* CdLiCsO₂(0 1 0) surface (space group P-1, triclinic), 16.9 Å thick: hybrid DFT (HSE06) computed min. direct gap 2.620 eV
* V2Mo (space group I4/mmm), (110) surface, 12.8 Å film: r2SCAN+SOC E_vac − E_F 4.77 eV
* Nb₈TaTi₂ (space group C2/m, monoclinic): PET-OMat-S (machine-learned potential) volume 18.1 Å^3/atom
* La4GaSb (space group C2/c): BLYP volume 34.6 Å^3/atom
* Sn₄CuNi₂(0001) surface (space group R-3m, rhombohedral), 8.6 Å thick: DFT (LDA) density of states within about 0.2 eV of the Fermi energy 0.686 states/eV per atom
* CuAl2Se4 (space group I-42m), S substituting for Se, 1 in 20: DFT (r2SCAN) density of states within about 0.4 eV of the Fermi energy 0.511 states/eV per atom
* Hf₂Ge (space group I4/mcm, tetragonal), Na-for-Hf substitution, 1 of 16 replaced: DFT-PBEsol density of states within about 0.4 eV of the Fermi energy 0.609 states/eV per atom
* AlMoSr₄O₈ (space group Cmmm, orthorhombic), neutral vacancy on the O sublattice (next to 1 Al), calculated in a cell of 28 atoms: hybrid DFT (HSE06) density of states within about 0.4 eV of the Fermi energy 0.002 states/eV per atom, total spin moment per cell 4 μ_B